Mg3Zn3SSe5 (P3m1), constrained to the Cd3Zn3SSe5 lattice | RPBE | computed minimum vertical band gap: 1.739 eV
In3Ga5N8 (P3m1) | PBE | volume: 13 Å³/atom
LaCrO3 (Pnma) | PBE0 (remark: not the ground state) | computed band gap: 4.4 eV; vs experimental value: band gap = 3.21 eV (powder)
Ru4Pt2NiAl7 (P4mm), under 8 GPa | r2SCAN | volume: 13 Å³/atom